First-principles data

formula & system & theory & remark & mean tilt of the tails from the surface normal [degrees] \\
\hline
pristine (100) facet of Cu & ordered monolayer of the carboxylic acid C7H6O2 (R-COOH → RCOO* + ½ H2, R = phenyl), 3.94 molecules per nm², 2 per cell & rev-vdW-DF2 & this kind of calculation missed its lab check; such tilts were far too large & 34 \\
bare TiN(100) & ordered monolayer of the thiol C6H6S (R-SH → RS* + ½ H2, R = phenyl), 4.48 molecules per nm², 2 per cell & rev-vdW-DF2 & this kind of calculation missed its lab check; such tilts were far too large & 44.5 \\
bare ($\bar{1}$11)-oriented monoclinic HfO$_2$ surface & ordered monolayer of the amine C4H11N (R-NH2 → RNH2*, R = butyl), 4.58 molecules per nm², 2 per cell & rev-vdW-DF2 & this kind of calculation missed its lab check; such tilts were far too large & 16 \\
bare anatase TiO$_2$(101) slab & ordered monolayer of the amine C12H27N (R-NH2 → RNH2*, R = dodecyl), 5.17 molecules per nm², 2 per cell & rev-vdW-DF2 & this kind of calculation missed its lab check; such tilts were far too large & 26 \\
bare (0001)-oriented α-Al$_2$O$_3$ substrate & ordered monolayer of the amine C18H39N (R-NH2 → RNH2*, R = octadecyl), 3.41 molecules per nm², 2 per cell & rev-vdW-DF2 & this kind of calculation missed its lab check; such tilts were far too large & 53 \\
hydrogen-terminated silicon (111) surface with a single hydrogen atom on every outermost silicon atom & ordered monolayer of the alkyne C12H5F17 (Si-H* + R-C≡CH → Si-CH=CHR*, R = 1H,1H,2H,2H-perfluorodecyl), 2.23 molecules per nm², 2 per cell & rev-vdW-DF2 & this kind of calculation missed its lab check; such tilts were far too large & 53.5 \\